Computed values

LDA run on hexagonal Al5Ba4GaSr (P-6m2), In at the Ga position (In_{Ga}), 1 in 4 finished: average DOS within approximately ±0.4 eV of the Fermi level = 0.665 states/eV per atom
r2SCAN run on tetragonal IrRh2Ti (P4/mmm) finished: average DOS within approximately ±0.4 eV of the Fermi level = 0.795 states/eV per atom
r2SCAN run on cubic Ni7V (Fm-3m) (remark: doubtful) finished: average DOS within approximately ±0.4 eV of the Fermi level = 1.075 states/eV per atom, spin polarization near the Fermi level = -62.16 %, largest local spin magnetic moment μ_spin = 0.970 Bohr magnetons
r2SCAN run on monoclinic Al3Co2Cu2 (Cm), neutral antisite Al on the Co sublattice (Al_{Co}) (13-fold site), 35-atom cell finished: average DOS within approximately ±0.4 eV of the Fermi level = 0.389 states/eV per atom, spin polarization near the Fermi level = -33.29 %, largest local spin magnetic moment μ_spin = 1.462 Bohr magnetons
PBEsol+SOC run on rhombohedral Co9Nb2Ta (R-3m) finished: average DOS within approximately ±0.4 eV of the Fermi level = 1.113 states/eV per atom
r2SCAN run on PbO2 (Pnma), Y substituting for Pb, 1 in 8 finished: average DOS within approximately ±0.4 eV of the Fermi level = 0.808 states/eV per atom
r2SCAN run on hexagonal Cu2Hf3Zn3 (P-62m), neutral Xe interstitial (Xe_{i}), 24-atom cell finished: average DOS within approximately ±0.4 eV of the Fermi level = 0.547 states/eV per atom
PBEsol run on δ-AuSn (P63/mmc) finished: average DOS within approximately ±0.4 eV of the Fermi level = 0.319 states/eV per atom